harmonic transition-state theory on r2SCAN+rVV10//rev-vdW-DF2 run on the reaction Hf(cyclo[CCHCHCHCH])(N(CH3)2)3* → Hf(N(CH3)2)3* + cyclo[CCHCHCHCH]* on Hf/N-terminated HfN(100) (remark: the same calculation in rev-vdW-DF2 missed its lab check on barriers; no saddle was found on the path) finished: log10 of the backward rate constant in s⁻¹ (300 °C, per site at unit coverages) = 12.6
harmonic transition-state theory on rev-vdW-DF2 run on H2* dissociation to 2 H* on CHC/Rh(111) at a coverage of 4.0 CHC/nm², periodic surface cell of 1.01 square nanometres (remark: this method missed its lab check on clean surfaces' barriers; the surface itself rearranges) finished: log10 of the backward rate constant in s⁻¹ (300 °C, per site at unit coverages) = 6.1, log10 of the reaction probability per collision from the gas (300 °C, if the layer doesn't block it) = -0.1
harmonic transition-state theory on optB88-vdW//rev-vdW-DF2 run on elementary step SiH2I2* → SiH2I* + I* on NbSi2(10-12) (Si termination) with CH3O pre-adsorbed at 7.8 per nm², periodic surface cell of 1.53 square nanometres (remark: the same calculation in rev-vdW-DF2 missed its lab check on clean surfaces' barriers; the surface itself rearranges; the layer rearranges into a higher form than its reference, and a lower one may exist; an adsorbed state may be short-lived; the saddle has no imaginary mode on a rigid slab) finished: log10 of the backward rate constant in s⁻¹ (300 °C, per site at unit coverages) = -5.1
harmonic transition-state theory on RPBE//rev-vdW-DF2 run on reaction Hf(N(CH3)2)4* → Hf(N(CH3)2)3* + N(CH3)2* on Si-terminated HfSi(210) (axes b < c < a) finished: log10 of the backward rate constant in s⁻¹ (300 °C, per site at unit coverages) = -0.9, log10 of the reaction probability per collision from the gas (300 °C) = -15.3
harmonic transition-state theory on rev-vdW-DF2 run on the reaction Si2H6* + I* → SiH3SiH2* + HI* on Si-terminated Mo5Si3(110) (remark: this method missed its lab check on barriers; the path's real top is probably higher; only an estimate, as no saddle converged; a reactant or product has no intact minimum) finished: log10 of the backward rate constant in s⁻¹ (300 °C, per site at unit coverages) = 12.8
harmonic transition-state theory on RPBE//rev-vdW-DF2 run on elementary step SiHCl3* → SiHCl2* + Cl* on TaSi2(10-12) (Si termination) with N(CH3)2 pre-adsorbed at 3.9 per nm², periodic surface cell of 1.53 square nanometres (remark: the layer rearranges into a higher form than its reference, and a lower one may exist; the barrier may be too low, as DFT didn't follow the whole path) finished: log10 of the backward rate constant in s⁻¹ (300 °C, per site at unit coverages) = 12.0
harmonic transition-state theory on RPBE//rev-vdW-DF2 run on the reaction HCHO* → HCO* + H* on Mo(110) precovered with 12.5 CO per nm², 1.12 nm² cell (remark: the barrier may be too high, as the path starts above the reactants' lowest state) finished: log10 of the backward rate constant in s⁻¹ (300 °C, per site at unit coverages) = 7.0
harmonic transition-state theory on RPBE//rev-vdW-DF2 run on reaction Al(CH3CH(CH2)CH3)3* + ZrCp2Cl2* → Al(CH3CH(CH2)CH3)3Cl* + ZrCp2Cl* on Al-terminated D023-ZrAl3(110) (remark: a reactant or product has no intact minimum) finished: log10 of the backward rate constant in s⁻¹ (300 °C, per site at unit coverages) = -7.8
harmonic transition-state theory on optB88-vdW//rev-vdW-DF2 run on O2* → 2 O* on dmpd-precovered Ru(10-15) (1.2 dmpd nm⁻²), 1.69 nm² cell, dmpd: 2,4-dimethylpentadienyl (remark: the same calculation in rev-vdW-DF2 missed its lab check on clean surfaces' barriers) finished: log10 of the backward rate constant in s⁻¹ (300 °C, per site at unit coverages) = -17.0
harmonic transition-state theory on optB88-vdW//rev-vdW-DF2 run on surface step Si3H8* + Cl* → SiH3SiH2SiH2* + HCl* on the Ni/Si-terminated NiSi(111) surface at a preadsorbed Cl coverage of 6.9 nm⁻², periodic surface cell of 1.16 square nanometres (remark: the same calculation in rev-vdW-DF2 missed its lab check on clean surfaces' barriers; the surface itself rearranges) finished: log10 of the backward rate constant in s⁻¹ (300 °C, per site at unit coverages) = 2.1
harmonic transition-state theory on optB88-vdW//rev-vdW-DF2 run on the reaction HCl* → Cl* + H* on Ni-terminated δ-Ni2Si(100) (axes b < a < c) precovered with 5.7 Cl per nm², 1.05 nm² cell (remark: the same calculation in rev-vdW-DF2 missed its lab check on clean surfaces' barriers) finished: log10 of the backward rate constant in s⁻¹ (300 °C, per site at unit coverages) = 6.9
harmonic transition-state theory on r2SCAN+rVV10//rev-vdW-DF2 run on Al(CH3)3Cl* fragmentation step giving Al(CH3)2Cl* + CH3* on an W(110) slab (remark: the same calculation in rev-vdW-DF2 missed its lab check on barriers) finished: log10 of the backward rate constant in s⁻¹ (300 °C, per site at unit coverages) = 9.5
harmonic transition-state theory on rev-vdW-DF2 run on the reaction Ni(CH3CH(CH3)NCHCHNC(CH3)CH3)(iPr-dad)* → Ni(iPr-dad)* + CH3CH(CH3)NCHCHNC(CH3)CH3* on Al-terminated Ni2Al3(10-11), iPr-dad: 1,4-diisopropyl-1,4-diazabutadiene (remark: this method missed its lab check on barriers; no saddle, as the path falls straight to the products; a reactant or product has no intact minimum) finished: log10 of the backward rate constant in s⁻¹ (300 °C, per site at unit coverages) = 2.5
harmonic transition-state theory on rev-vdW-DF2 run on reaction Si3H8* + F* → SiH3SiH2SiH2* + HF* on the Si/Ti-terminated Ti5Si3(0001) surface (remark: this method missed its lab check on barriers; the program warned about an electronic state; an adsorbate has partly split; a much lower path may exist; only an estimate, as no saddle converged) finished: log10 of the backward rate constant in s⁻¹ (300 °C, per site at unit coverages) = 6.3
harmonic transition-state theory on rev-vdW-DF2 run on surface reaction CH3C(C)O* ⟶ CH3CC* + O* over Si-terminated MnP-type RhSi (011) (b < a < c) bearing 15.2 Si per nm² of precoverage, periodic surface cell of 1.58 square nanometres (remark: this method missed its lab check on clean surfaces' barriers; the barrier may be too high, as the path starts above the reactants' lowest state; the surface itself rearranges) finished: log10 of the backward rate constant in s⁻¹ (300 °C, per site at unit coverages) = -3.5
harmonic transition-state theory on optB88-vdW//rev-vdW-DF2 run on reaction Ir(MeCp)(chd)* + O* → Ir(cyclo[C(CH2)CHCHCHCH])(chd)* + OH* on Ir(111), chd: 1,3-cyclohexadiene (remark: the same calculation in rev-vdW-DF2 missed its lab check on barriers; an adsorbate's ring lies on the surface, and has nearly left its metal) finished: log10 of the backward rate constant in s⁻¹ (300 °C, per site at unit coverages) = -15.3